formula; space group; case; method; remark; result
orthorhombic titanium disilicide; Fddd; 0.2 at.% Ti-rich, lattice parameters ordered a < b < c; PBEsol + transition-state theory with r2SCAN vibrations; "the same calculation in r2SCAN missed its lab check on diffusion in compounds; leaves out a mechanism that could be faster; a lower path may exist"; "activation energy for net-transport (not tracer) diffusion of Ti along the b axis at 300 °C 3.47 eV; base-10 logarithm of the net-transport diffusion coefficient of titanium along [010], as distinct from its tracer value, in cm²/s at 100 °C -48.0; base-10 logarithm of the net-transport diffusion coefficient of titanium along [010], as distinct from its tracer value, in cm²/s at 300 °C -31.6; base-10 logarithm of the net-transport diffusion coefficient of titanium along [010], as distinct from its tracer value, in cm²/s at 400 °C -27.1"
orthorhombic titanium monosilicide; Pnma; 0.2 at.% Si-rich; r2SCAN + transition-state theory with r2SCAN vibrations; "this method missed its lab check on diffusion in compounds; leaves out a mechanism that could be faster; a lower path may exist"; "E_a of the net-transport (non-tracer) diffusivity of Ti along a at 300 °C 3.51 eV; log₁₀ of the a-axis Ti diffusivity for net mass transport (not the tracer diffusivity) in cm²/s at 100 °C -51.3; log₁₀ of the a-axis Ti diffusivity for net mass transport (not the tracer diffusivity) in cm²/s at 300 °C -34.8; log₁₀ of the a-axis Ti diffusivity for net mass transport (not the tracer diffusivity) in cm²/s at 400 °C -30.2; pre-exponential term D_0 of Ti diffusion along [100] (net transport, not tracer) 0.0001 cm²/s; activation volume for net-transport (non-tracer) diffusion of Ti along the a axis 1.37 atomic volumes"